| Formula | Symmetry | Case | experiment | Method | Remark | Result |
|---|---|---|---|---|---|---|
| Ta2NbRe | Fm-3m | - | - | r²SCAN | - | elongation of the Wulff shape 1; flatness of the equilibrium crystal shape 1; average surface energy γ_avg of the Wulff particle 2.899 J m-2; E_f of a 5 nm nanoparticle 0.105 eV atom⁻¹; ECS sphericity 0.95 |
| BaPbBi4Nb4O18 | Amm2 | (131) surface | - | r²SCAN | - | surface energy γ 0.86 J m-2 |
| thallium hafnium telluride Tl2HfTe3 | P2_1/m, no. 11 | - | - | the study of doping limits (r2SCAN+rVV10, against HSE06's band edges) | - | n-type Fermi-level pinning position below the conduction band edge -0.14 eV; p-type pinning level E_pin − E_VBM -1.03 eV |
| Au-Zn compound Au9Zn4 | I4/m, no. 87 | - | - | r²SCAN | - | rigidity modulus 17 GPa; tensile modulus 50 GPa |
| barium magnesium silicide Ba2Mg3Si4 | C2/m, no. 12 | - | - | r²SCAN | - | formation energy -0.41 eV atom⁻¹ |
| Mg-Ni-In compound MgNiIn4 | Cmcm, no. 63 | slab: large | - | RPBE | −0.25 eV on another face | RPBE-calculated hydrogen adsorption energy ΔE_H* -0.029 eV |
| AsCuGeS | Pca2_1, no. 29 | neutral S-site vacancy, S-rich conditions | - | r²SCAN | - | energy of formation 1.87 eV |
| As2MgO4 | P4_2/mbc, no. 135 | - | - | HSE | - | calculated minimum direct band gap 4.16 eV |
| zirconium diselenide (ZrSe2) | P-3m1, no. 164 | Mg interstitial | - | the study of a defect (r2SCAN+rVV10, against HSE06's band edges) | - | formation energy of the defect with the Fermi level at mid-gap, under growth conditions that favour it -0.98 eV; ΔE_f of the interstitial (E_F at mid-gap, μ of the pure element) -2.52 eV |
| cubic manganese hexafluorozirconate | - | - | density = 3.177 g/cm³ (cubic, ordered ReO3 type, X-ray density) | r2SCAN+U | - | crystal density 3.08 g/cm^3; signed distance to the hull of all other phases (positive above) 17 meV atom⁻¹ |
| La8Sn5Bi | I-4 | (001) surface | - | r2SCAN+rVV10 | - | surface energy γ 1.05 J m-2 |
| sodium bismuth sulfide (NaBiS2) | R-3m, no. 166 | - | - | r²SCAN | - | atomic volume 23.9 Å3/atom |
| Sc-Fe-Al compound Sc3Fe8Al | R3m, no. 160 | - | - | r²SCAN | - | atomic volume 14.2 Å3/atom |
| lithium tin nitride Li2SnN2 | P-3m1, no. 164 | - | - | r2SCAN+rVV10 | - | magnetic moment 0.00 Bohr magnetons per atom |
| Pb8Ge7RuF48 | P-1 | - | - | PBE0 | - | calculated bandgap energy 3.43 eV |
| AsTe3Zr3(10-10) slab | P6_3/m, no. 176 | slab: large | - | RPBE | - | RPBE-calculated hydrogen adsorption energy ΔE_H* -0.60 eV |
| NaInSn2 | P212121 | temperature: 300 | - | r²SCAN | - | κ_L along the highest-κ direction at 300 K (r2SCAN, BTE) 1.05 W/m-K; average LTC at 300 K excluding isotope scattering, from r2SCAN Boltzmann transport calculations 0.86 W/m-K; proportion of heat-carrying phonon scattering due to four-phonon interactions in an r2SCAN BTE calculation at 300 K 12.6 %; cutoff MFP giving half of the total lattice thermal conductivity at 300 K by the BTE with the r2SCAN meta-GGA 26.7 nm; lattice contribution to the thermal conductivity along a at 300 K (Boltzmann transport, r2SCAN functional) 1.05 W/m-K; r2SCAN lattice thermal conductivity κ_L in the b direction at 300 K from the phonon Boltzmann equation 0.74 W/m-K |
| CuAu-ordered AsGa2P | P-4m2, no. 115 | gap: HSE06, wavelength: 589, thickness: 500 | - | r²SCAN | - | calculated E_P at the smallest direct gap 8.60 eV |
| Lu-Ni-Pb compound Lu5NiPb3 | P6_3/mcm, no. 193 | (10-10) facet, non-spin-polarized | - | r2SCAN+rVV10 | - | workfunction 4.19 eV |
| Al2O6Se | P4_2/mnm, no. 136 | - | - | HSE | - | calculated bandgap energy 3.77 eV |
| LiScW2O8 | C2/c | neutral W vacancy | - | r²SCAN | - | change in net spin moment caused by a single vacancy 0.00 μ_B |
| HfZrZn2 | Fm-3m | (210) surface | - | r²SCAN | - | surface energy γ 2.06 J m-2 |
| SrGeO3 | P-1 | (010) surface | - | r²SCAN | - | IP 6.00 eV |
| Rh-Ir compound RhIr7 | Fm-3m, no. 225 | (331) facet | - | r²SCAN | - | surface energy γ 2.89 J m-2 |
| rubidium barium osmium oxide Rb2BaOsO6 | R-3, no. 148 | - | - | r²SCAN | - | bulk elastic modulus 63 GPa |
| Ga7InMg4N16Sn4 | I-4, no. 82 | - | - | r2SCANh | - | calculated bandgap energy 2.19 eV |
| thallium indium sulfide TlIn3S5 | C2/m, no. 12 | - | - | DD-r2SCANH with spin-orbit coupling | - | E_g^dir − E_g (DD-r2SCANH) 0.07 eV |
| calcium carbide CaC12 | P6/mmm, no. 191 | - | - | r2SCAN+rVV10 | - | atomic volume 9.5 Å3/atom |
| anti-Ruddlesden-Popper OSb2Sr4(001) slab | - | sites: 1 | - | the study of adsorption in the RPA (on RPBE's orbitals and r2SCAN+rVV10's structures) | - | RPA adsorption energy of H 0.85 eV |
| LaNi5Ge3 | Cmcm | - | - | r²SCAN | - | rigidity modulus 53 GPa; tensile modulus 142 GPa |
| Sc-Mo compound Sc2Mo | Cmcm, no. 63 | - | - | r²SCAN | - | magnetic moment 0.00 Bohr magnetons per atom |
| SSb | P-3m1, no. 164 | - | - | r2SCAN+D4 | - | bulk elastic modulus 31 GPa |